DFT results

With r2SCAN+SOC, we obtain for Ti3Ir2Pd(101) [P4/mmm, #123] (11.1 Å thick film) (remark: doubtful: it includes the strain energy of another functional's geometry) a surface formation energy of 2.38 J m-2.
With PET-OMAD-S (machine-learned potential), we obtain for KIrSe2(11-20) [R-3m, #166] (9.7 Å thick film) a surface formation energy of 0.87 J m-2.